DFT results

With r²SCAN+rVV10, we obtain for ordered CaSn0.5Si0.5O2I (space group P-1) a volume of 22 A^3/atom.
Calculations on FeCa3N3 (space group P63/m) with r²SCAN yield a maximum local magnetic moment of 1.90 μB, a saturation magnetization of 0.00 T and an energy by which FM order is favored over the best competing order of -64 meV per magnetic atom.
Calculations on PdTiSi (space group Pnma) with r²SCAN yield a net spin moment of 0.0 μ_B/atom.
With anisotropic Eliashberg theory in PBEsol, we obtain for zirconium dodecaboride (space group Fm-3m) a superconducting critical temperature Tc (anisotropic Migdal–Eliashberg) of 2.6 K. In experiments on it, the superconducting temperature is 5.8 K (UB12 type).
With r²SCAN+rVV10, we obtain for the tin ditelluride (01-12) surface (space group P-3m1) a work function φ of 5.3 eV.
Calculations on Be2Zr3Ge2 (space group Immm) (elements: metals) with r²SCAN yield a minimum anti-site pair energy of 0.99 eV.
Calculations on Ga2Se5 (space group C2/m) with r²SCAN+rVV10 yield a ΔEf of -0.5 eV per atom.
Calculations on sodium aurate (space group P21/c) with r²SCAN yield a volume of 13 A^3/atom.
With r²SCAN, we obtain for barium tellurite (space group R3m) a static relative permittivity of 19. Measurements on BaTeO3 (phase not stated) find a static permittivity of 10 (ceramic, microwave frequency).
Calculations on Ca3B7C11 (space group Amm2) with r²SCAN yield a volume of 12 A^3/atom.
With r²SCAN, for one domain at 0 K, we obtain for WLiSbO6 (space group R3) an unsigned longitudinal piezoelectric modulus d in the c direction of 2.9 pC/N.
With HSE06, we obtain for Al2MgSiAs4 (space group I-4) a ΔEf of -0.5 eV per atom.
Calculations on CuCsO2 (space group Cmcm) (temperature: 600, bands: hse06, carriers: holes, doping: 19) with AMSET without the carriers' screening of phonons (r²SCAN's bands fitted to HSE06's, with spin-orbit coupling) yield a hole mobility at 600 K (AMSET) of 0.0 cm2/V·s, an AMSET-calculated p-type mobility at 600 K along the axis with the second-highest mobility of 0.0 cm2/V·s, a fraction of hole scattering due to polar phonons in the pure crystal at 600 K of 99 %, a polar optical phonon scattering rate of holes in the pure crystal at 600 K of 1242.8 per ps, a hole mobility at p = 10¹⁹ cm⁻³ and 600 K (AMSET) of 0.0 cm2/V·s and a p-type conductivity at p = 10¹⁹ cm⁻³ and 600 K (AMSET) of 1 S/cm.
Calculations on SnCdTe2 (space group P3m1) with r²SCAN+rVV10 yield a shear modulus of elasticity of 14 GPa and a Young's modulus E of 37 GPa.
With r²SCAN, we obtain for Nb2CaCN2 (space group P-3m1) a bulk modulus of 235 GPa.
Calculations on InGa2S3 (space group Pnnm) with r²SCAN+rVV10 yield a ΔEf of -0.7 eV per atom.